| Formula | Symmetry | System | Functional | Remark | Result |
|---|---|---|---|---|---|
| monoclinic hafnium oxide | P2<sub>1</sub>/c, monoclinic | silicon-vacancy pair (SiHf–VO), O sublattice position coordinated by 3 Hf atoms, mean separation 2.08 Å, total spin magnetization 0 μB (charge state -2), 1 μB (charge state -3), metastable state of the -2 defect | r2SCAN | it has rearranged away from the named sites; one charge is never the lowest (negative U); such barriers missed their lab check, and real ones can be far lower | classical electron capture barrier at charge -2 from the configuration coordinate diagram 0.24 eV |
| beta-Ga2O3 | C2/m | P on O's site, on the O site with 4 Ga neighbours at a mean 2.01 Å, net spin 0 μB at charge +5 and 1 μB at charge +4 | DD-r2SCAN | it has rearranged away from the named sites; the same atoms are lower as another defect; one charge is never the lowest (negative U); an unsure charge correction; the carrier changes its orbital on the way; the host also self-traps holes; such barriers missed their lab check, and real ones can be far lower | ΔE<sub>b</sub> for hole capture, q = +4 (classical, from potential energy curves along the configuration coordinate) 0.32 eV |
| 4H-silicon carbide | - | chlorine-carbon pair (Cl<sub>C</sub>–C<sub>i</sub>), at the h site of C, total magnetic moment 1 μ_B for q = 0 and 0 μ_B for q = -1 | DD-r2SCAN | it has rearranged away from the named sites; such barriers missed their lab check, and real ones can be far lower | classical electron capture barrier at charge 0 from the configuration coordinate diagram 0.00 eV; Marcus barrier for electron capture in charge state 0 0.00 eV |
| hexagonal gallium nitride | - | calcium-phosphorus pair (CaGa–PN), μ<sub>tot</sub>(q = 0) = 1 μB, μ<sub>tot</sub>(q = -1) = 0 μB | DD-r2SCAN | the pair isn't bound at some charges; such barriers missed their lab check, and real ones can be far lower | classical electron capture barrier at charge 0 from the configuration coordinate diagram 1.34 eV; Marcus barrier for electron capture in charge state 0 1.43 eV; hole capture barrier from Marcus theory (initial charge state -1) 0.28 eV |